Computed values

HSE06 hybrid DFT gives Mn3GeO6 (R3) (remark: the magnetic order is undecided) a net magnetic moment μ of 0.0 μB/atom.

r2SCAN+rVV10 gives CdCsAs (P4/nmm) a net magnetic moment μ of 0.0 μB/atom.

r2SCAN meta-GGA gives hafnium silicon selenide (P4/nmm) a net magnetic moment μ of 0.0 μB/atom.

r2SCAN+rVV10 predicts that SnHgCu2Te2S2 (C2) has a net magnetic moment μ of 0.0 μB/atom.

r2SCAN meta-GGA predicts that Al3MnTa2 (Cmcm) has a net magnetic moment μ of 0.0 μB/atom.

DFT (PBEsol) gives V5Ge4 (Pnma) (remark: the magnetic order is undecided) a net magnetic moment μ of 0.1 μB/atom.

r2SCAN+rVV10 gives In2Mg2Te5 (P-3m1) a net magnetic moment μ of 0.0 μB/atom.

r2SCAN meta-GGA predicts that Mg4Rh7As6 (Im-3m) has a net magnetic moment μ of 0.0 μB/atom.

r2SCAN meta-GGA gives FeScP (Pnma) a net magnetic moment μ of 0.7 μB/atom.

r2SCAN+U gives Mn2Na3SbO6 (C2/m) a net magnetic moment μ of 0.0 μB/atom.

r2SCAN meta-GGA gives AlInCdS4 (I-4) a net magnetic moment μ of 0.0 μB/atom.

r2SCAN meta-GGA gives Al2Ru3Ge4 (Cmcm) a net magnetic moment μ of 0.0 μB/atom.

r2SCAN meta-GGA gives Au4LaCa3 (Im-3m) a net magnetic moment μ of 0.0 μB/atom.

r2SCAN meta-GGA predicts that Au2Ti (I4/mmm) has a net magnetic moment μ of 0.0 μB/atom.

r2SCAN meta-GGA gives NbTi2B4 (Immm) a net magnetic moment μ of 0.0 μB/atom.

r2SCAN meta-GGA gives A-type scandia a net magnetic moment μ of 0.0 μB/atom.

r2SCAN meta-GGA predicts that TiYB4 (P6/mmm) has a net magnetic moment μ of 0.0 μB/atom.

rev-vdW-DF2 predicts that stibnite Sb2S3 (Pnma) has a net magnetic moment μ of 0.0 μB/atom.

r2SCAN meta-GGA predicts that ordered K0.75Li0.25Pb (Cmcm) has a net magnetic moment μ of 0.0 μB/atom.

r2SCAN+rVV10 predicts that Y2SiTe (R-3m) has a net magnetic moment μ of 0.0 μB/atom.

HSE06 hybrid DFT gives V2InO6 (C2/m) a net magnetic moment μ of 0.0 μB/atom.

r2SCAN meta-GGA gives Ir4Y3Ge13 (Pm-3n) a net magnetic moment μ of 0.0 μB/atom.

r2SCAN meta-GGA predicts that Mg9Si5 (P6_3/m) has a net magnetic moment μ of 0.0 μB/atom.

r2SCAN meta-GGA predicts that Mn4YCaGe4 (P4/mmm) has a net magnetic moment μ of 0.0 μB/atom.